Computed values

crystal, symmetry, case, lab value, theory, remark, result
PbSn5Te6, C2/m, -, -, r2SCAN+rVV10, -, computed E_g 0.23 eV
Ba2PbMnO6, P-3m1, spins 120° spiral, -, DFT (PBEsol), doubtful, relative total energy (ferromagnetic start = 0) -34.26 meV per Mn atom
LaV2Si2C, P4/mmm, -, -, MACE-MPA-0 (machine-learned potential), -, single-crystal elastic constant C44 87.09 GPa; Voigt-Reuss-Hill Poisson ratio ν_VRH 0.249; longitudinal sound speed in the polycrystalline material 6.943 km s⁻¹; shear sound speed (polycrystalline) 4.015 km s⁻¹; Debye temperature from elastic constants 531.2 K
L12 Pd3Fe, -, "collinear AFM, moments changing sign from one (110) plane to the next", "Pd3Fe (Cu3Au type, Pm-3m): saturation moment per atom = 1 μB (approximate value)", MS1, -, net magnetization 0.00 μB/atom